Computed values

Calculations on the gas-phase dissociation Ru(CO)3(py)⁻ → Ru(CO)3⁻ + pyridine (py: pyridine) with ωB97M-V//ωB97X-D3(BJ) (remark: not checked against measurements) yield a dissociation energy (T = 0 K) of 0.82 eV.